DFT results

formula	space group	case	method	remark	result
reaction Ir(C2H4)2(Cp)* → Ir(C2H4)(Cp)* + C2H4* on Ir(111) precovered with 1.9 (Cp) per nm²	-	1.61 nm² cell	r²SCAN+rVV10//rev-vdW-DF2	the same calculation in rev-vdW-DF2 missed its lab check on clean surfaces' barriers; the layer has a lower arrangement that the search missed; the barrier may be too high, as the path starts above the reactants' lowest state; it binds differently on the clean surface; the clean surface's value is doubtful	energy of the transition state less that on the clean surface, both relative to the gas 0.27 eV
reaction Ni(CH2CHCH2)(Cp)* → Ni(CH2CHCH2)* + (Cp)* on Ni/Si-terminated NiSi(111) precovered with 3.5 CH3 per nm²	-	1.16 nm² cell	harmonic transition-state theory on optB88-vdW//rev-vdW-DF2	the same calculation in rev-vdW-DF2 missed its lab check on clean surfaces' barriers; the barrier may be far too high, as the path may not begin at the reactant's lowest pose; the layer rearranges into a higher form than its reference, and a lower one may exist; may be too fast, as any rise to the separated fragments isn't counted	log10 of the reaction probability per collision from the gas (300 °C, if the layer doesn't block it) -1.4
bare W(110)	-	C atom (bonded to 3 H and Al, and to W of the surface; one of 3 alike) of intact adsorbed AlMe3, coverage 0.88 per nm²	r²SCAN on r²SCAN+rVV10 geometries	at best metastable, as a reacted form is lower	Bader charge of C (ground state) -0.76 e; Bader charge of C (with the core hole, counting its charge) -1.41 e; adsorbate's gain of Bader electrons with the core hole (which overstates the charge transfer) 0.53
bare, unpassivated (-111) surface of the monoclinic polymorph of ZrO2	-	C atom (bonded to 3 H and N; C-N 1.47 Å; one of 9 alike) of intact adsorbed Ta(NMe2)5, coverage 0.75 per nm²	r²SCAN on r²SCAN+rVV10 geometries	partly dissociated, with a bond stretched by over 18%	Bader charge of C (ground state) 0.36 e; Bader charge of C (with the core hole, counting its charge) -0.78 e; adsorbate's gain of Bader electrons with the core hole (which overstates the charge transfer) 0.14; range of the initial-state C 1s shifts over the like atoms (highest less lowest) 0.61 eV
bare rutile TiO2(110)	-	ordered monolayer of the phosphonic acid C2H7O3P (R-PO(OH)2 → RPO3H* + H*, R = ethyl, H* on a surface anion)	r²SCAN+rVV10 on rev-vdW-DF2 geometries	not checked against measurements; sensitive to the slab's thickness; a small difference, which magnifies errors; at one density or more, not every molecule is bonded to the surface; at one density or more, a proton has passed between the heads, so the equation gives their average form; at one density or more, protons moved, so the layer isn't quite the equation's product	reaction energy per added molecule (on going from 3.49 to 5.23 per nm², negative if favourable) -1.1 eV
amorphous mixed oxide of indium, gallium and zinc in the atomic proportions 5:1:3	-	O atom (bonded to 1 In and 3 Zn; 2.95 Å from the defect) at an O vacancy holding two H (charge +2; as one H on metal and a hydroxyl; the missing O was bonded to 2 In, 1 Ga and 1 Zn; nearest metals In at 2.2 Å, Zn at 2.2 Å, In at 2.3 Å, Ga at 2.3 Å and In at 3.4 Å)	HSE06 on r²SCAN geometries	such values missed their lab check; a learned potential made the glass	quadrupole coupling C_Q of ¹⁷O 1.54 MHz
isolated H atom on unsupported graphene with a DV defect	-	-	r²SCAN+rVV10	r2SCAN+rVV10 missed the one such barrier measured; only between two bound sites, not for getting free; leaving the opening costs more	barrier to pass through the sheet from its deepest site 0.41 eV
gas-phase proton-transfer reaction BCl(OH)2 + H2O → B(OH)3 + HCl	-	-	PW6B95-D3(BJ)//ωB97X-D3(BJ)	-	reaction enthalpy at 298 K -42.9 kJ/mol
Ag-doped Ru(10-11) (one substitutional Ag in the topmost layer)	-	-	rev-vdW-DF2	this method missed its lab check on pure metals	substitution energy (Ag taken from solid Ag, Ru returned to solid Ru) -0.05 eV; segregation energy (from the like site 4.4 Å deep, negative if this site is favored) -1.82 eV
wurtzite CdS	P63mc	Pd on Cd's site	DD-RSH-CAM	-	distance from the Pd atom to its nearest neighbour, S (charge +1) 2.38 Å; displacement of the Pd atom from the lattice site (charge +1) 0.02 Å; distance from the Pd atom to its nearest neighbour, S (charge 0) 2.44 Å; displacement of the Pd atom from the lattice site (charge 0) 0.17 Å; distance from the Pd atom to its nearest neighbour, S (charge -1) 2.40 Å; displacement of the Pd atom from the lattice site (charge -1) 0.51 Å
HfO2 + 6.25 at.% Y + 6.25 at.% Nb (cation basis), orthorhombic Pbca, antipolar	-	clamped to the polar phase's (001) plane at 0% biaxial strain, in its own lowest orientation, one quasi-random Hf28Y2Nb2O64 cell	HSE06 on r²SCAN+rVV10 geometries	not checked against measurements	energy relative to the polar Pca21 film -8.6 meV per formula unit
hydroxylated m-HfO2(-111) slab with 2.3 singly coordinated and 2.3 bridge-bonded OH groups per nm² of surface	-	Si atom (in C4H12NSi; bonded to 2 H and N, and to O of the surface) of the adsorbed product of the step O-H* + SiH2(NEt2)2 → O-SiH2(NEt2)* + HNEt2, coverage 0.76 per nm²	PBEsol ΔSCF on r²SCAN+rVV10 geometries	not checked against measurements; the product may have lower forms	core-level Si 2p3/2 binding-energy shift (relative to Si bonded to 2 H and 2 N in gaseous SiH2(NEt2)2) 0.00 eV